1. reaction Ru(C6H6)(chd)* + O* → Ru(cyclo[CCHCHCHCHCH])(chd)* + OH* on Ru(0001) precovered with 7.5 O per nm², 1.59 nm² cell, chd: 1,3-cyclohexadiene: optB88-vdW//rev-vdW-DF2 (remark: the same calculation in rev-vdW-DF2 missed its lab check on clean surfaces' barriers; a lower path, on which other bonds change too, may exist) barrier height from the separately adsorbed reactants 1.41 eV
2. CCHCHCHCCHCHC* + O* → CCHCHCCCHCHC* + OH* step on the (111) surface of Pt: RPBE//rev-vdW-DF2 barrier height from the separately adsorbed reactants 0.76 eV
3. CH₃C(CH)(O)O* + O* → CH₃C(C)(O)O* + OH* step on the (100) surface of Ir: RPBE//rev-vdW-DF2 barrier height from the separately adsorbed reactants 0.81 eV
4. reaction Hf(CH3O)(MeCp)2(CH3)* + H* → Hf(CH3O)(MeCp)2* + CH4* on Si-terminated HfSi(210) (axes b < c < a): RPBE//rev-vdW-DF2 barrier height from the separately adsorbed reactants 1.44 eV
5. step in which adsorbed AlH(CH₃)₂ and adsorbed RuCl₄ react to give adsorbed AlH(CH₃)₂Cl and adsorbed RuCl₃ on Al/Ru-terminated RuAl(110): rev-vdW-DF2 (remark: this method missed its lab check; close to its periodic image, so may depend on the cell's size; the barrier may be too low, as DFT didn't follow the whole path) barrier height from the separately adsorbed reactants 0.87 eV
6. reaction Zr(CH3O)(MeCp)2(CH3)* + H* → Zr(CH3O)(MeCp)(CH3)* + MeCpH* on Si-terminated ZrSi2(021) (axes c < a < b), MeCpH: 1-methylcyclopentadiene: RPBE//rev-vdW-DF2 (remark: the path may rise further; only an estimate, as no saddle converged) barrier height from the separately adsorbed reactants 2.29 eV
7. CH₂CHCH₂O* + O* → CH₂CHCHO* + OH* step on the (111) surface of Ni: RPBE//rev-vdW-DF2 barrier height from the separately adsorbed reactants 1.24 eV
8. Si₃H₈* + Br* → SiH₃SiH₂SiH₂* + HBr* step on Si-terminated Mo₃Si(110) bearing a Br precoverage of 7.4 atoms per nm², surface cell area 1.35 nm²: rev-vdW-DF2 (remark: this method missed its lab check on clean surfaces' barriers; it may split as it lands; the barrier may be too high, as the path starts above the reactants' lowest state; the layer rearranges into a higher form than its reference, and a lower one may exist) barrier height from the separately adsorbed reactants 2.11 eV
9. elementary step Si₂H₆* + Cl* → SiH₃SiH₂* + HCl* on TiSi(210) with Si termination (b < c < a setting): rev-vdW-DF2 (remark: this method missed its lab check; an adsorbate has partly split; only an estimate, as no saddle converged) barrier height from the separately adsorbed reactants 1.18 eV
10. the reaction MoO2(acac)2* + O* → MoO2(acac)* + CH3C(O)2CHC(CH3)O* on Mo(321), acac: acetylacetonate: optB88-vdW//rev-vdW-DF2 (remark: the same calculation in rev-vdW-DF2 missed its lab check; a lower path, on which other bonds change too, may exist; the barrier may be far too high, as the path may not begin at the reactant's lowest pose; only an estimate, as no saddle converged) barrier height from the separately adsorbed reactants 2.25 eV
11. reaction ZrBr* + H* → Zr* + HBr* on Al-terminated D023-ZrAl3(110): r2SCAN+rVV10//rev-vdW-DF2 (remark: the same calculation in rev-vdW-DF2 missed its lab check; a lower minimum lies just before the saddle; the top lies below the separated reactants or products) barrier height from the separately adsorbed reactants 2.76 eV
12. surface step AlCl₂* + CuI* → AlCl₂I* + Cu* on the Al/Cu-terminated (001) surface of η2-CuAl, indexed with b < c < a: RPBE//rev-vdW-DF2 (remark: the saddle is only one stage's, and another may be higher; DFT didn't follow the whole path) barrier height from the separately adsorbed reactants 0.33 eV
13. step MoBr₄* + Si* → MoBr₃* + SiBr* on the (101̄1) surface of hexagonal MoSi₂, Si-terminated: rev-vdW-DF2 (remark: this method missed its lab check; the surface itself rearranges; a much lower path may exist; further bonds break past the saddle) barrier height from the separately adsorbed reactants 1.50 eV
14. the reaction WOCl4* + Si* → WOCl3* + SiCl* on Si-terminated tetragonal WSi2(112) precovered with 14.5 Si per nm², 1.24 nm² cell: RPBE//rev-vdW-DF2 (remark: the surface itself rearranges; the layer rearranges into a lower form than its reference; the search may have missed a lower arrangement of the layer; only an estimate, as no saddle converged) barrier height from the separately adsorbed reactants 0.69 eV, reverse barrier referenced to the products adsorbed separately 2.00 eV
15. Langmuir–Hinshelwood step SiCH₃* + H* → CH₄* + Si* on Si-terminated Mo₅Si₃(110): optB88-vdW//rev-vdW-DF2 (remark: the same calculation in rev-vdW-DF2 missed its lab check; a lower path, on which other bonds change too, may exist) barrier height from the separately adsorbed reactants 2.70 eV
16. AlH₂* + CuCl* → AlH₂Cl* + Cu* reaction on the θ phase of CuAl₂, (101) surface, Al/Cu-terminated: optB88-vdW//rev-vdW-DF2 (remark: the same calculation in rev-vdW-DF2 missed its lab check) barrier height from the separately adsorbed reactants 0.21 eV